DFT results

Within HSE06 on r2SCAN geometries, a Zn atom (bonded to 4 O; 2.43 Å from the defect) at interstitial H (charge -1; as a hydroxyl; nearest metals Zn at 2.4 Å, Zn at 2.5 Å, Zn at 2.6 Å, Zn at 2.8 Å and In at 3.3 Å) in amorphous In-Zn mixed oxide with a molar In-to-Zn ratio of 1:1 (remark: such values missed their lab check; a learned potential made the glass; it may ionize in a larger cell; metals trap two of the electrons, and in HSE06 such forms are almost never as stable as charge +1) is found to have a ⁶⁷Zn NQCC (C_Q) of -29.3 MHz.